DFT results

La3IrSn3Ge2 (space group P-62m); r2SCAN; volume per atom: 25.2 Å3/atom